First-principles data

Crystal & Space group & System & Functional & Remark & Result \\
\hline
Hf2 W7 & P-3m1, no. 164 & -3% biaxial strain in the (0001) plane, other dimensions held & DFT-r2SCAN & doubtful & E_strain 55.41 meV/atom \\
Fe4 Si4 U1 & I4/m, no. 87 & +1.2% biaxial strain in the (001) plane & DFT-r2SCAN & not the ground state; doubtful & E_strain 2.896 meV/atom; mean in-plane stress σ∥ (positive = tensile) 2.594 GPa \\
ordered Ge0.9Sn0.1 & I-4, no. 82 & +1.6% biaxial strain in the (001) plane, other dimensions held & PET-MAD-S 1.6 (machine-learned potential) & - & E_strain 4.723 meV/atom; mean in-plane stress σ∥ (positive = tensile) 1.911 GPa \\
Li2SiO3 & Cmc21 & +3.6% uniaxial strain along [010], other dimensions held & PET-MAD-S 1.6+D3(BJ) (machine-learned potential) & - & E_strain 5.518 meV/atom; stress along the uniaxial loading direction (positive for tension) 4.959 GPa \\